DFT results

chlorinated α-Al2O3(0001), with 5.1 terminal Cl and 5.1 bridging OH per nm², surface Al atom (bonded to 3 O and 2 Cl; 1.9 Å below the adsorbate-free surface's top heavy atom) beside the adsorbed product of the step O-H* + Zr(NMe2)4 → O-Zr(NMe2)3* + HNMe2, coverage 0.73 per nm² / PBEsol ΔSCF on r2SCAN+rVV10 geometries (remark: its lab check passed, but had no case like this; its calibration, in a metal, may not carry over; the product may have lower forms) / Al 2p3/2 binding energy (referenced to the vacuum level of the adsorbate-free surface, calibrated to one measured line) 81.03 eV
hydroxylated monoclinic HfO2(001) surface (7.6 bridging OH/nm²), Al atom (in AlCl2; bonded to 2 Cl, and to 3 O of the surface) of the adsorbed product of the step O-H* + AlCl3 → O-AlCl2* + HCl, coverage 0.95 per nm² / HSE06 ΔSCF on r2SCAN+rVV10 geometries (remark: its lab check passed, but had no case like this; its calibration, in a metal, may not carry over; the product may have lower forms) / Al 2p3/2 binding energy (referenced to the vacuum level of the adsorbate-free surface, calibrated to one measured line) 79.30 eV
Mo(110) (clean surface), Al atom (in C3H11AlN; bonded to 2 H and N, and to 3 Mo of the surface) of reacted AlH3(NMe3) (split into C3H11AlN (on Mo) and H (on Mo)), coverage 0.89 per nm² / r2SCAN ΔSCF on r2SCAN+rVV10 geometries (remark: its lab check passed, but had no case like this; its calibration, in a metal, may not carry over; other products may be lower) / Al 2p3/2 binding energy (referenced to the Fermi level, calibrated to one measured line) 72.94 eV
bare, unpassivated (10-10) AlN, surface Al atom (bonded to 3 N, and to Co of the adsorbate; level with the adsorbate-free surface's top heavy atom) beside intact adsorbed CoCp(CO)2, coverage 1.08 per nm² / HSE06 ΔSCF on r2SCAN+rVV10 geometries (remark: its lab check passed, but had no case like this; its calibration, in a metal, may not carry over) / Al 2p3/2 binding energy (referenced to the vacuum level of the adsorbate-free surface, calibrated to one measured line) 77.77 eV